Computed values

Ga₂SSe (space group P2/m, no. 10), +1% uniaxial strain along [010], other dimensions held; hybrid DFT (HSE06); calculated bandgap 2.2 eV